trigonal RuNi2Al6 (P-3m1, trigonal) by PBE -> volume 16 Å³ per atom
KNiInF6 (Imma) by PBE+U -> volume 17 Å³ per atom
trigonal Cd2SSe (P3m1, trigonal) by LDA -> volume 26 Å³ per atom
cubic MoMn (Pm-3m, cubic) by PBE -> volume 13 Å³ per atom
orthorhombic Fe6CoPt (Amm2, orthorhombic) by PBEsol -> volume 12 Å³ per atom
rhombohedral RuMoN2 (R-3m, rhombohedral) by optB88-vdW -> volume 10 Å³ per atom
orthorhombic WRe3O12 (Pmm2, orthorhombic) by rVV10 -> volume 13 Å³ per atom
trigonal PbZn3S4 (P3m1, trigonal) by r2SCAN -> volume 23 Å³ per atom